{"compound": "Ta2Pd", "space_group": "P4/nmm", "system": "(001) surface, 9.3 Å film", "method": "GGA-PBEsol", "vacuum work function [eV]": 4.31}
{"compound": "Hg2ZnSTe2", "space_group": "No. 119", "method": "HSE", "computed band gap [eV]": 0.54}
{"compound": "Ca2Hf2Ge2O9Cl", "space_group": "No. 1", "system": "small pair separation", "method": "PET-MAD-S 1.6 (machine-learned potential)", "remark": "doubtful: the cells may differ in a second way, such as a distortion that only some of them made, so their differences needn't come from the stated change", "energy of the pair relative to the two isolated defects [eV]": -0.361}
{"compound": "YScHg4", "space_group": "No. 2", "method": "GGA-PBEsol", "remark": "doubtful: the cells may differ in a second way, such as a distortion that only some of them made, so their differences needn't come from the stated change", "electronic density of states near the Fermi level (within about 0.4 eV) [states/eV per atom]": 0.674}
{"compound": "(11-20)-oriented MnNiF6 surface", "space_group": "No. 148", "system": "4.9 Å slab", "method": "LDA+U", "remark": "doubtful: it includes the strain energy of another functional's geometry", "surface energy [J m-2]": 1.16}
{"compound": "Ag2RhCl6", "space_group": "No. 148", "system": "atomically thin sheet, 1-layer", "method": "DFT-LDA", "electronic density of states near the Fermi level (within about 0.2 eV) [states/eV per atom]": 1.299}
{"compound": "Ti3Ag3Au", "space_group": "No. 63", "method": "r²SCAN", "remark": "doubtful: the cells may be in different spin or electronic states, so their differences needn't come from the stated change", "spin polarization near E_F [%]": 12.55, "largest atomic spin magnetic moment [μ_B]": 0.627, "mixing energy relative to Ti3Au4 and Ti3Ag4 in the I4/mmm structure [meV atom⁻¹]": -11.44}
{"compound": "HfZrSe3Te", "space_group": "Pm", "system": "neutral Hf interstitial, 24-atom cell", "method": "r²SCAN+D3(BJ)", "displacement d_max of the most displaced host atom [angstrom]": 0.174}
{"compound": "bismuth dioxide", "space_group": "No. 2", "system": "substitutional rhenium impurity at the bismuth site (6-fold site), 1/12 substitution", "method": "DFT-LDA", "remark": "doubtful: it includes the strain energy of another functional's geometry", "substitution energy [eV]": -3.24}
{"compound": "La2Pd3Zn6", "space_group": "No. 189", "method": "r²SCAN+SOC", "electronic density of states near the Fermi level (within about 0.4 eV) [states/eV per atom]": 0.477}
{"compound": "CuAl3As2Se2", "space_group": "No. 115", "system": "substitutional phosphorus impurity at the arsenic site, 1/8 substitution", "method": "GGA-PBEsol", "substitution energy [eV]": -0.28}
{"compound": "Ta2Co6B", "space_group": "No. 225", "method": "SOGGA", "remark": "doubtful: it includes the strain energy of another functional's geometry", "enthalpy of formation [eV per atom]": -0.37}
{"compound": "LaPt6Ga4", "space_group": "No. 187", "system": "neutral vacancy on the platinum sublattice (11-fold site), simulation box of 33 atoms", "method": "r²SCAN", "electronic density of states near the Fermi level (within about 0.4 eV) [states/eV per atom]": 0.386}
{"compound": "SrFe2PAs", "space_group": "No. 107", "system": "substitutional tin impurity at the arsenic site, 1/5 substitution", "method": "r²SCAN+SOC", "substitution energy [eV]": 1.97}
{"compound": "Zr3Ni4Sb2As2", "space_group": "No. 42", "system": "neutral nickel antisite on the zirconium site (10-fold site), 33-atom supercell, elemental reference states", "method": "PET-OMat-S (machine-learned potential)", "formation enthalpy [eV]": 3.17}
{"compound": "Pb6SSe2Te3", "space_group": "P3m1", "system": "Sb substituting for Pb (site 1 of 6), 1 in 18", "method": "PET-OMat-S (machine-learned potential)", "substitution energy [eV]": 0.95}